Calculated properties

H_i near the o-HfO2(100)/a-SiO2 interface, within amorphous SiO2, 0.8 Å off interface 2, attached to 1 O in charge state q = +1, to 2 Hf in charge state q = -1 by TASK (remark: one site in one model; one charge is only metastable; the H stays a proton, with its electrons on the stack's own atoms; the same calculation in HSE06 missed its lab check) => (+1/0) charge transition level above the VBM of orthorhombic HfO2 6.01 eV